DFT results

| formula | system | method | remark | ΔEB(Ga 1s, initial state) with respect to the pristine-film Ga average [eV] | initial-state ΔBE(Ga 1s) vs. the same atom without the defect [eV] |
|---|---|---|---|---|---|
| amorphous oxide with a metal composition of In:Ga:Zn = 1:3:2 | Ga atom (bonded to 4 O; 2.47 Å from the defect) at an O vacancy holding two H (charge +2; as one H on metal and a hydroxyl; the missing O was bonded to 2 In, 1 Ga and 1 Zn; nearest metals Ga at 1.7 Å, In at 2.2 Å, Zn at 2.6 Å, In at 2.7 Å and Ga at 3.7 Å) | DFT-r2SCAN | not checked against measurements; a learned potential made the glass; without the cell's charged background, about 0.2 eV higher per unit of positive charge; with the core hole its sign may differ | 0.70 | 0.79 |
| amorphous form of Ga2O3 | Ga atom (bonded to 5 O; 2.65 Å from the defect) at an O vacancy holding one H (charge -1; as H on metal; the missing O was bonded to 4 Ga; nearest metals Ga at 1.2 Å, Ga at 1.5 Å, Ga at 3.2 Å, Ga at 3.4 Å and Ga at 3.4 Å) | DFT-r2SCAN | not checked against measurements; a learned potential made the glass; metals trap two of the electrons, and in HSE06 such forms are almost never as stable as charge +1; without the cell's charged background, about 0.2 eV higher per unit of positive charge; with the core hole its sign may differ | -0.03 | -0.09 |
| amorphous form of InGaZnO4 | Ga atom (neighbours O at 1.90, 1.94, 1.98 and 1.98 Å; H at 1.61 Å; nearest metal In at 2.97 Å; 1.61 Å from the defect) at an O vacancy holding one H (charge -1; as H on metal; the missing O was bonded to 2 In, 1 Ga and 1 Zn; nearest metals In at 2.1 Å, Ga at 2.1 Å, Zn at 2.2 Å, In at 2.3 Å and Zn at 3.3 Å) | DFT-r2SCAN | not checked against measurements; a learned potential made the glass; it may ionize in a larger cell; metals trap two of the electrons, and in HSE06 such forms are almost never as stable as charge +1; without the cell's charged background, about 0.2 eV higher per unit of positive charge; with the core hole its sign may differ | 0.48 | 0.08 |
| amorphous oxide with a metal composition of In:Ga:Zn = 1:2:1 | Ga atom (bonded to 4 O; to 5 O without the defect; 2.37 Å from the defect) at an O vacancy holding one H (charge -1; as H on metal; the missing O was bonded to 1 In, 2 Ga and 1 Zn; nearest metals Zn at 1.8 Å, In at 2.2 Å, Ga at 2.4 Å, Ga at 3.1 Å and Zn at 3.4 Å) | DFT-r2SCAN | not checked against measurements; a learned potential made the glass; it may ionize in a larger cell; metals trap two of the electrons, and in HSE06 such forms are almost never as stable as charge +1; without the cell's charged background, about 0.2 eV higher per unit of positive charge; with the core hole its sign may differ | 0.14 | 0.23 |
| In-Ga-O in the amorphous phase (In:Ga at. ratio 1:1) | Ga atom (bonded to 4 O; 3.94 Å from the defect) at an O vacancy (charge 0; the missing O was bonded to 2 In and 1 Ga; nearest metals In at 1.6 Å, In at 1.8 Å, Ga at 2.2 Å, Ga at 3.6 Å and Ga at 3.7 Å) | DFT-r2SCAN | not checked against measurements; a learned potential made the glass; with the core hole its sign may differ | -0.09 | -0.07 |
| amorphous oxide with a metal composition of In:Ga:Zn = 2:1:1 | Ga atom (bonded to 5 O; 3.95 Å from the defect) at an O vacancy holding two H (charge +2; as one H on metal and a hydroxyl; the missing O was bonded to 3 In and 1 Zn; nearest metals Zn at 1.8 Å, In at 2.1 Å, In at 2.4 Å, In at 2.4 Å and Ga at 3.8 Å) | DFT-r2SCAN | not checked against measurements; a learned potential made the glass; without the cell's charged background, about 0.2 eV higher per unit of positive charge; with the core hole its sign may differ | 0.41 | 0.19 |
| amorphous oxide with a metal composition of In:Ga:Zn = 3:1:2 | Ga atom (bonded to 4 O; 3.95 Å from the defect) at an O vacancy (charge +2; the missing O was bonded to 3 In; nearest metals In at 2.1 Å, In at 2.2 Å, In at 2.6 Å, In at 2.7 Å and Zn at 3.6 Å) | DFT-r2SCAN | not checked against measurements; a learned potential made the glass; without the cell's charged background, about 0.2 eV higher per unit of positive charge; with the core hole its sign may differ | 0.06 | 0.12 |